First-principles data

* BaMgPd₂Cd₂ (P3̄m1): DFT (PBEsol) lowest optical phonon at the zone centre (negative if imaginary) 45.58 cm⁻¹
* PbGeSi3 (R3m): PET-MAD-S 1.6 (machine-learned potential) volume 24.5 Å³ per atom
* YTlSe₂ (P6₃/mmc), +1% equibiaxial strain in (0001): r2SCAN meta-GGA (remark: without LO-TO splitting) highest zone-center phonon 224 cm⁻¹
* Cd5Hg2S6Se (Imm2): r2SCAN meta-GGA volume 26.0 Å³ per atom
* HfHgTe₂ (R3̄m): SCAN volume 37.0 Å³ per atom
* CsNaOsO₄ (I4̄): optPBE-vdW electron effective mass 3.85 electron masses
* CaPd2AsP3 (Imm2), +2.4% biaxial strain in the (001) plane, other dimensions held: BEEF-vdW energy relative to the unstrained cell 13.12 meV/atom, mean in-plane stress, positive in tension 4.037 GPa
* BeZnSn₂N₄ (I4̄): DFT (PBEsol) hole mass (harmonic mean over directions) 0.217 m_e, shear modulus (Hill average) 79.01 GPa, Young's modulus (Hill average) 202.8 GPa, elastic constant C11 210.1 GPa, elastic constant C12 126.8 GPa
* LaCu₄In (F4̄3m), (001) biaxial strain, ε_∥ = +2%, ε_⊥ = 0: r2SCAN meta-GGA lowest optical phonon at the zone centre (negative if imaginary) 92.18 cm⁻¹
* AuAsCO (P2₁/m): rVV10 volume 21.5 Å³ per atom
* Ti₂RhSi₂ (P4/mbm): HSE06 hybrid DFT density of states within about 0.2 eV of the Fermi level 0.308 states/eV per atom
* AgInSiSe₄ (I4̄): DFT (PBEsol) lowest optical phonon at the zone centre (negative if imaginary) 47.23 cm⁻¹
* rock-salt ScN (Fm-3m), +3% biaxial strain in the (110) plane: LAK calculated smallest direct gap 1.362 eV; vs observed: unstrained ScN (rock-salt, Fm-3m): smallest direct gap 2.1 eV
* ScMn₂Si₂ (I4/mmm): LDA+U magnetic moment 0.62 μB per atom
* Cu₂SiO₃ (Imm2): r2SCAN meta-GGA density 5.233 g/cm³, mean distance to the nearest neighbour 1.767 Å, lattice constant a 2.830 Å, lattice constant b 8.754 Å, lattice constant c 5.205 Å, mean distance from the O site to its 4 nearest neighbours 1.967 Å
* Au3Zn2Al (Cmmm): DFT (PBEsol) lowest optical phonon at the zone centre (negative if imaginary) 37.96 cm⁻¹
* BaCuGe (P6₃/mmc): PET-MAD-S 1.6 (machine-learned potential) bulk modulus 50 GPa
* MgFe2O3 (C2/m), at 3 GPa: r2SCAN meta-GGA (remark: not the ground state) volume 9.5 Å³ per atom
* KAuC₂ (P4/mmm): DFT-LDA volume 21.8 Å³ per atom
* BaYAgSSe2 (Cmcm): DFT (PBEsol) lowest optical phonon at the zone centre (negative if imaginary) 55.43 cm⁻¹, mean electronic relative permittivity 7.519, mean lattice thermal conductivity at 300 K 2.341 W/(m K), mean lattice thermal conductivity at 300 K with a single isotope of each element 2.357 W/(m K), long-wavelength refractive index (mean over directions) 2.742
* PdCuSb2 (P-3m1): HSE06 hybrid DFT calculated band gap 0.00 eV
* Nb₃Co₂Cu (P3̄m1), uniaxial strain ∥ [112̄0]: -1%: DFT (PBEsol) lowest optical phonon at the zone centre (negative if imaginary) 111.7 cm⁻¹
* Nb2TaMo (Fm-3m): DFT (PBEsol) volume 16.9 Å³ per atom
* ScMoN₃ (Ama2), +1.5% equibiaxial strain in (100): HSE06 hybrid DFT longest distance from N to its first shell of neighbours 1.938 Å, strain normal to the (100) plane -1.077 %
* NaAgCdGeSe4 (I-4), +1% uniaxial strain along [100], other dimensions held: HSE06 hybrid DFT (remark: without LO-TO splitting) highest zone-center phonon 277 cm⁻¹
* HfTiNi₂W₂ (Imm2): HSE06 hybrid DFT transverse speed of sound in a polycrystal 2.407 km/s, elastic Debye temperature 323.5 K
* CsZnAs (P4/nmm): DFT-LDA volume 25.7 Å³ per atom
* CO2 (C2), -1% biaxial strain in the (001) plane: optB88-vdW calculated band gap 7.45 eV
* BaPt₂As (I4̄2d), uniaxial strain ∥ [110]: -3%: HSE06 hybrid DFT volume 27.5 Å³ per atom
* In2Ga2As3Sb (P3m1), +1.6% uniaxial strain along [1-100]: DFT (PBEsol) (remark: without LO-TO splitting) highest zone-center phonon 244 cm⁻¹
* MgCd₃SeTe₃ (R3m): r2SCAN meta-GGA lattice constant a 4.535 Å, lattice constant c 44.49 Å, density 5.175 g/cm³, mean distance to the nearest neighbour 2.759 Å
* Sc₂PbHfO₆ (R3): SevenNet-0 (machine-learned potential) formation energy -3.04 eV per atom